Simulation summary

| Formula | System | Method | Remark | Arrhenius activation energy of the reaction from the adsorbed state at 250 °C [eV] | log10 of the forward rate constant from the adsorbed state (s⁻¹) at 250 °C | log10 γ (γ = reaction probability per collision) at 250 °C |
|---|---|---|---|---|---|---|
| a-SiO₂ slab with 4.1 surface OH per nm² | reaction [C2H2N3]* + Ru(EtCp)2 → EtCp* + [C2H2N3]Ru(EtCp) (Ru(EtCp)2 = bis(ethylcyclopentadienyl)ruthenium) at a full inhibitor layer of 1,2,4-triazole (bound by triazole + OH* → C2H2N3* + H2O; 3.4 per nm²), 1.45 nm² surface unit cell, gas-phase pressure of 10 Pa | transition-state theory on rev-vdW-DF2//r2SCAN+rVV10 | not checked against measurements; a higher saddle may lie on the way; from a constrained structure, not a true saddle; one patch of a glass that a learned potential made; the slab has a lower form; with estimated vibrations | 3.11 | -18.8 | -31.3 |